Calculated properties

Calculations on the band of the C-H stretch of CH3 bonded to Al and Mo (the higher in wavenumber of 2 such; one mode per cell) at the reacting site after the step AlMe3 → AlMe2* + Me* on clean (110) surface of molybdenum (computational cell 1.1 nm² in area) with r2SCAN+rVV10 (remark: the product may have lower forms) yield a mean length of the stretching bonds of 1.096 Å and a Cartesian force constant between the bond's two atoms (along the bond) of 29.8 eV/Å².
Calculations on CH2N(CH2)CH2CH2N adsorbed on Co/Si-terminated CoSi2(110) with rev-vdW-DF2 (remark: this method missed its lab check) yield a formation energy (against CH4(g), NH3(g) and H2(g)) of 3.28 eV.
Calculations on a nearest-neighbor Mg_Zr–C_O pair in m-ZrO2 (charge +1, spin 1/2, on the O site with 3 Zr at a mean 2.09 Å, about C1 symmetry, nucleus: Zr with 7 O at 2.10 to 2.20 Å, 3.36 Å from the atom with the most spin) with r2SCAN on HSE06 geometries (remark: this charge is never the stable one) yield a quadrupole coupling eQVzz/h of ⁹¹Zr of -29.1 MHz and a net spin on the atom (in its Voronoi cell) of 0.011 electrons.
With binary-encounter-Bethe (BEB) theory on G0W0 levels//ωB97X-D3(BJ), we obtain for gaseous W(OMe)4 (name: tetramethoxotungsten) (remark: not checked against measurements) an electron-impact ionization rate coefficient (Maxwellian electrons, kT = 2 eV) of 1.4e-15 m³/s, an electron-impact ionization rate coefficient (Maxwellian electrons, kT = 3 eV) of 7.8e-15 m³/s, an electron-impact ionization rate coefficient (Maxwellian electrons, kT = 5 eV) of 4e-14 m³/s and an electron-impact ionization rate coefficient (Maxwellian electrons, kT = 10 eV) of 1.9e-13 m³/s.
Calculations on a shorted capacitor of tetragonal (P4mm) PbZr0.5Ti0.5O3 (001) between TiC(001) electrodes (17 cation planes thick, ending in (Zr,Ti)O2, ordered alloy, rock-salt TiC strained to fit the film, abrupt single-domain model) with r2SCAN+rVV10 (remark: this method missed its lab check; the electrode is strained by up to 7.7%; carriers spilled into the film in r2SCAN+rVV10, so barriers and fields reflect a pinned band edge, not the interface; includes any change in the interface's bonding) yield a change in the electron barrier on polarization switching (pointing away from the electrode minus toward it) of 1.27 eV and an effective screening length of 0.076 Å.
With DD-PBE0 on HSE06 geometries, we obtain for a nearest-neighbor Si_B–O_N pair in hexagonal BN (at the measured lattice, charge -1, spin 1/2, about C1 symmetry, nucleus: B with 3 N at 1.43 to 1.46 Å, 2.98 Å from the atom with the most spin) (remark: this charge is never the stable one) an isotropic ¹¹B hyperfine coupling a of 0.91 MHz, an axial ¹¹B hyperfine coupling b (A∥ = a + 2b) of 2.05 MHz, a quadrupole coupling eQVzz/h of ¹¹B of 3.64 MHz and a net spin on the atom (in its Voronoi cell) of 0.048 electrons.
Calculations on an ordered monolayer of the alkyne C14H26 (R-C≡CH → RCC* + ½ H2, R = dodecyl) on (111) face of bare nickel (coverage 4.81 molecules nm⁻², 1 per surface cell) with r2SCAN+rVV10 on rev-vdW-DF2 geometries (remark: this kind of calculation missed its lab check; such changes were mostly too negative) yield a change in work function on coating of -1.25 eV.
Calculations on an O vacancy with added NH near the interface of SiO2 on relaxed Si0.25Ge0.75(001) (0.0 Å into the amorphous SiO2 from interface 1) with HSE06 (remark: one site in one model; the passivant doesn't stay bonded at the defect; its rebonding leaves an atom further out short of a bond) yield a net spin moment (charge state -2) of 0.00 μB.
Calculations on an O atom (bonded to 2 In and 1 Ga; to 2 In, 1 Ga and 1 Zn without the defect; 1.91 Å from the defect) at an O vacancy (charge +2; the missing O was bonded to 2 In and 2 Ga; nearest metals In at 2.2 Å, Ga at 2.3 Å, Ga at 2.4 Å, In at 2.7 Å and Ga at 3.3 Å) in a-InGaZnO4 with r²SCAN (remark: such values missed their lab check; a learned potential made the glass) yield a quadrupole coupling C_Q of ¹⁷O of 3.89 MHz and a field-gradient asymmetry η of 0.89.
Calculations on a Cl atom (bonded to Ta) of intact adsorbed TaCl5 on clean (110) surface of tungsten (adsorbate coverage of 0.88 per nm²) with PBEsol ΔSCF on r2SCAN+rVV10 geometries (remark: its lab check passed, but had no case like this; partly dissociated, with a bond stretched by over 18%; at best metastable, as a reacted form is lower; a charge-transfer final state, so the main line may lie higher) yield a core-level Cl 2p3/2 binding energy (from the Fermi level, calibrated to one measured line) of 198.35 eV.
With HSE06 on r2SCAN geometries, we obtain for an In atom (neighbours O at 2.03, 2.06, 2.09 and 2.10 Å; nearest metal Zn at 2.94 Å; 3.07 Å from the defect) at interstitial H (charge +1; as a hydroxyl; nearest metals In at 2.6 Å, In at 2.7 Å, In at 3.0 Å, In at 3.1 Å and In at 3.1 Å) in a-InZnO (In:Zn = 2:1) (remark: such values missed their lab check, which had only other elements; a learned potential made the glass; includes a lasting rearrangement of the glass) a quadrupole coupling C_Q of ¹¹⁵In of 234 MHz and a field-gradient asymmetry η of 0.89.
With HSE06, we obtain for oxygen interstitial near the heterointerface of an amorphous Al2O3 film on amorphous SiO2 (a-SiO2 side, 0.1 Å from interface 2, nearest neighbors 1 Al and 1 O (q = +1), 3 Al (q = -2)) (remark: one site in one model; this method missed its lab check) an isotropic O-17 hyperfine coupling of the atom with the most spin (charge state +1) of -55.6 MHz.
With r²SCAN, we obtain for interstitial vanadium diffusion in TaSi2 (No. 180) a Bader charge of V (in the lowest state) of 0.10 e, a magnetic moment of V (in the lowest state) of 0 μB, a relaxation volume (in the lowest state) of 19.9 Å³, a shortest V-Si distance (in the lowest state) of 2.17 Å and a shortest V-Ta distance (in the lowest state) of 2.59 Å.
With HISS, we obtain for nitrogen on the oxygen site near the interface of a-HfO2 on a-InGaZn4O7 (z = 6.5 Å into a-InGaZn4O7 (z = 0 at interface 2), bonding neighbors: 1 Ga, 1 In, 2 Zn) (remark: one site in one model; a metastable level in HSE06; the same calculation in HSE06 missed its lab check) a transition level above valence band of amorphous InGaZn4O7 (0/-1) of 2.06 eV.
With BEEF-vdW on rev-vdW-DF2 geometries, we obtain for an ordered monolayer of the amine C4H11N (R-NH2 → RNH2*, R = butyl) on pristine (110) face of RuAl (coverage 3.99 molecules nm⁻², 1 per surface cell) (remark: not checked against measurements; r2SCAN+rVV10's magnetism here may be an artefact) a reaction energy per molecule (from the uncoated surface and the gas, negative if favourable) of -0.85 eV and a work function of the uncoated surface of 4.91 eV.
With r2SCAN with semicore states, we obtain for an O atom (bonded to 2 In and 2 Zn at 1.97 to 2.22 Å) in amorphous In-Zn oxide (In:Zn = 5:1) (defect-free, quenched sample 4) (remark: such values missed their lab check; a learned potential made the glass) a quadrupole coupling C_Q of ¹⁷O of 3.10 MHz.
Calculations on aniline adsorbed on bare WC(0001), ending in W (not dissociated, surface concentration 1.14E14 cm-2) with vdW-DF2 (remark: the same calculation in r2SCAN+rVV10 missed its lab check) yield an adsorption energy (negative if bound) of -1.24 eV.
Calculations on N on O's site near the interface of amorphous Al2O3 on amorphous InGaZn4O7 (6.4 Å into the amorphous InGaZn4O7 from interface 1, at a site bonded to 1 Ga + 1 In + 2 Zn, Fermi level at the VBM of amorphous InGaZn4O7, against N2 molecules and O2 molecules) with HSE06 (remark: one site in one model; includes a wider rearrangement of the stack; not checked against measurements) yield a formation energy (charge +2) of 1.14 eV and a formation energy (charge +1) of 2.62 eV.
Calculations on a bilayer of MoSiGeN4 (N-Ge-N-Mo-N-Si-N from the bottom) on WSi2N4 sliding from AbBcBbA BaAcAaB to AbBcBbA CbBaBbC stacking (stacking listed bottom to top, anions in uppercase, layers strained to a common in-plane lattice constant) with r2SCAN+rVV10 (remark: not checked against measurements) yield a lattice constant of 2.917 Å, a biaxial strain of the WSi2N4 layer of 0.76 %, a biaxial strain of the MoSiGeN4 (N-Ge-N-Mo-N-Si-N from the bottom) layer of -0.85 %, a magnitude of the electrostatic potential step across a lone MoSiGeN4 layer on this lattice of 0.576 V, a change in the electrostatic potential step (vacuum above minus below) of -81.2 mV and a switchable 2D polarization (half the magnitude of the change in the vertical dipole per area) of 0.360 pC/m.
Calculations on AlH2Cl* → AlHCl* + H* on Al/Cu-terminated θ-CuAl2(101) with RPBE//rev-vdW-DF2 yield an activation barrier from the adsorbed reactant of 0.18 eV and an energy of the transition state relative to the gas-phase reactant of -0.86 eV.
With ωB97M-V/SMD//B3LYP-D4, we obtain for the intermediate in the aqueous cleavage of the Si-O bond of SiH2(SiH3)-OH (a cluster model of silicon) by water (3 further explicit waters, in pure water, associative path; at this point: adduct) a Si-O Wiberg bond order (bond to the leaving group) of 0.47, an intrinsic atomic orbital charge on the central Si of 0.89 e and an intrinsic atomic orbital charge on the leaving O of -0.91 e.
With LAK on r2SCAN geometries, we obtain for an O atom (bonded to 4 In; 3.62 Å from the defect) at interstitial H (charge -1; as a hydroxyl; nearest metals In at 2.6 Å, In at 2.6 Å, In at 2.7 Å, In at 2.7 Å and In at 3.1 Å) in a-InGaO (In:Ga = 3:1) (remark: such values missed their lab check; a learned potential made the glass; metals trap two of the electrons, and in HSE06 such forms are almost never as stable as charge +1; includes a lasting rearrangement of the glass) a quadrupole coupling C_Q of ¹⁷O of 1.81 MHz.
With RPBE//r2SCAN+rVV10, we obtain for the reaction MoF6 → MoF5* + F* (dissociative adsorption) on adsorbate-free Co(0001) (slab model with a 0.84 nm² lateral cell) (remark: r2SCAN+rVV10 missed its lab check on barriers; a higher saddle may lie on the way; the saddle covers only a later part of the step) an activation barrier (largest rise from a minimum to a saddle) of 0.85 eV.
Calculations on gaseous Mo(CH3)2Cl2 with PW6B95-D3(BJ)//ωB97X-D3(BJ) (remark: the singlet is spin-contaminated, so the true gap may be twice this) yield an energy of the singlet relative to the triplet of 36.8 kJ/mol.
With HISS + one-dimensional multiphonon theory with HSE06 coupling, we obtain for Sn on Zn's site in ZnTe (F-43m) (net spin 0 μB at charge +2 and 1 μB at charge +1) (remark: other routes probably dominate; depends on where the coupling is taken; such values missed their lab check badly, and real capture can be far faster) a direct multiphonon capture cross-section at 300 K (hole capture at charge +1) of 4.6e-23 cm².
Calculations on BP (No. 216) (stretched along [100], otherwise unconstrained) with HSE06 on r2SCAN geometries (remark: the same calculation in r2SCAN missed its lab check; in r2SCAN an instability sets in before the peak) yield an ideal tensile strength (estimated at r2SCAN's peak strain) of 80.3 GPa.
Calculations on a Ga atom (bonded to 4 O; 3.33 Å from the defect) at interstitial H (charge -1; as a hydroxyl; nearest metals Zn at 2.3 Å, Ga at 2.6 Å, In at 2.7 Å, In at 2.7 Å and In at 2.8 Å) in amorphous indium gallium zinc oxide with an atomic ratio of In:Ga:Zn = 1:2:1 with HSE06 on r2SCAN geometries (remark: such values missed their lab check; a learned potential made the glass; metals trap two of the electrons, and in HSE06 such forms are almost never as stable as charge +1; includes a lasting rearrangement of the glass; the sign means little, as η is near 1) yield a quadrupole coupling C_Q of ⁷¹Ga of 17.0 MHz.
Calculations on gaseous IrH(CH2CHCH2)(SiH3)(CO)3 with ωB97X-D3(BJ) yield a dipole moment of 2.14 D.
Calculations on a Zr atom (bonded to 4 Cl, and to 2 N of the surface) of intact adsorbed ZrCl4 on (10-10)-oriented AlN whose outermost Al atoms each carry one NH2 and whose outermost N atoms each carry one H (adsorbate coverage of 1.08 per nm²) with HSE06 ΔSCF on r2SCAN+rVV10 geometries (remark: its lab check passed, but had no case like this; its calibration, in a metal, may not carry over; less sure for a transition metal in a compound) yield a core-level Zr 3d5/2 binding energy (from the vacuum level of the adsorbate-free surface, calibrated to one measured line) of 186.20 eV.
Calculations on the band of the Si-O stretch of OH bonded to Si (2 modes per cell) at the reacting site before the step Hf-O-H* + SiCl4 → Hf-O-SiCl3* + HCl (earlier: HfCl4 binds at O-H and loses Cl as HCl, then H2O replaces the grafted group's Cl with OH, releasing HCl (three times)) on Q³ α-cristobalite SiO2(101) surface (4.9 SiOH nm⁻²) (computational cell 1.6 nm² in area) with PBEsol yield a mean length of the stretching bonds of 1.623 Å.
Calculations on a freestanding (100) thin film (t = 1.84 nm) of NbP (No. 109) (11-atomic-layer-thick film) with PBEsol + non-self-consistent spin-orbit coupling on rescaled r2SCAN geometries (remark: functionals differ widely on its moments) yield a density of states at the Fermi level of 0.224 states/(eV atom).
Calculations on the aqueous conversion of [Ge(H2PO4)(H2O)3]⁺ (seesaw, singlet, ligand bound by 1 phosphoryl O, protonated at phosphoryl O ×2) to [Ge(H3PO4)(OH)(H2O)]⁺ (trigonal pyramidal, singlet, ligand bound by 1 phosphoryl O, protonated at phosphoryl O ×3) (balanced by liquid water; ligand, in any protonation state: phosphate) with PBE0-D3(BJ)/SMD//B3LYP-D4 with no outer waters (remark: not checked against measurements) yield a standard Gibbs energy change at 25 °C of -5.0 kJ/mol.